First-principles data

Calculations on tetragonal Ti2CuIn (I4/mmm, No. 139) with LDA (remark: doubtful: it includes the strain energy of another functional's geometry) yield an E_f of -0.16 eV per atom.